Calculated properties

We ran RPBE on Al2O3 (R-3c) (corundum-type structure, in shear on (0001) along [-1100], other stresses relaxed) (remark: the same calculation in r2SCAN missed its lab check; in r2SCAN an instability sets in before the peak) and found that its ideal shear strength (first peak of the true stress) is 17.4 GPa.
We ran GGA-PBEsol on hexagonal ZrB2 (No. 191) (AlB2-type, (0001)[2-1-10] shear, other stress components relaxed) (remark: the same calculation in r2SCAN missed its lab check; in r2SCAN an instability sets in before the peak) and found that its ideal shear strength (first peak of the true stress) is 44.1 GPa.
We ran GGA-PBEsol on cubic CaF2 (No. 225) (CaF2-type, under pure shear stress on (111) along [11-2]) (remark: the same calculation in r2SCAN missed its lab check; in r2SCAN an instability sets in before the peak) and found that its ideal shear strength (first peak of the true stress) is 8.73 GPa.
When tetragonal WSi2 (No. 139) (C11b crystal, (110)[1-11] shear loading, hydrostatic confining pressure held at 8 GPa, other stresses relaxed, stress and strain exclude the hydrostatic preload) is calculated with RPBE (remark: not checked against measurements), the ideal shear strength (first peak of the true stress) is 29.3 GPa and the engineering shear strain at the peak stress is 24.5 %.
We ran RPBE on a periodically ordered alloy containing 1 Te_Si per 16 Si lattice sites in Si (No. 227) (charge-neutral Si15Te cell with F-43m symmetry, sheared on the (111) plane in the [11-2] direction, remaining stresses relaxed to zero) (remark: not checked against measurements; another distortion may set in much earlier; the functionals may not fail in the same way; earlier instabilities weren't tested) and found that its ideal shear strength (first peak of the true stress) is 6.10 GPa, its engineering shear strain at the peak stress is 38.5 % and its change in the ideal shear strength from the pure host's is -21.8 %.
When a periodically ordered alloy containing 1 Ge_Al per 8 Al lattice sites in AlN (No. 186) (B4 parent lattice, cell formula Al7GeN8, cell symmetry P3m1, total charge 0, shear plane (10-10), shear direction [-12-10], all other stresses zero) is calculated with GGA-PBEsol (remark: not checked against measurements; earlier instabilities weren't tested), the ideal shear strength (first peak of the true stress) is 14.9 GPa, the engineering shear strain at the peak stress is 24.5 % and the change in the ideal shear strength from the pure host's is -11.4 %.
We ran r²SCAN on rhombohedral LiTaO3 (No. 161) (LiNbO3-type, (11-20)[1-100] shear, other stress components relaxed) (remark: this method missed its lab check; in r2SCAN an instability sets in before the peak) and found that its ideal shear strength (first peak of the true stress) is 11.9 GPa and its ratio of the ideal strength to the shear modulus is 0.126.
We ran r²SCAN on cubic Cu (No. 225) ([11-2] shear on (111) at fixed hydrostatic p = 8 GPa, other σ_ij relaxed, σ and ε taken with respect to the unsheared state at p) (remark: not checked against measurements) and found that its ideal shear strength (first peak of the true stress) is 2.64 GPa and its engineering shear strain at the peak stress is 12.2 %.
When cubic Rh (No. 225) (pure shear stress on the (110) plane in the [001] direction) is calculated with RPBE (remark: the same calculation in r2SCAN missed its lab check; in r2SCAN an instability sets in before the peak), the ideal shear strength (first peak of the true stress) is 29.1 GPa.
We ran RPBE on Ge (Fd-3m) (in shear on (110) along [001], other stresses relaxed) (remark: the same calculation in r2SCAN missed its lab check) and found that its ideal shear strength (first peak of the true stress) is 9.43 GPa.
When hexagonal SiC (No. 186) (4H, (10-10)[0001] shear, all other stress components relaxed) is calculated with RPBE (remark: the same calculation in r2SCAN missed its lab check; the crystal gives way abruptly), the ideal shear strength (first peak of the true stress) is 33.5 GPa.
When Pt (Fm-3m) (in shear on (111) along [11-2], other stresses relaxed) is calculated with GGA-PBEsol (remark: the same calculation in r2SCAN missed its lab check; sensitive to the electronic smearing), the ideal shear strength (first peak of the true stress) is 1.78 GPa.